Crystal; Case; Theory; Remark; Quadrupole interaction constant C_Q of the ⁷¹Ga nucleus [MHz]; Asymmetry parameter η of the electric field gradient tensor
amorphous Ga-Zn oxide (Ga:Zn = 1:1); "Ga atom (bonded to 4 O; 3.10 Å from the defect) at interstitial H (charge +1; as a hydroxyl; nearest metals Zn at 2.4 Å, Zn at 2.5 Å, Zn at 2.5 Å, Ga at 3.0 Å and Zn at 3.0 Å)"; r2SCAN; "such values missed their lab check; a learned potential made the glass"; 13.0; 0.79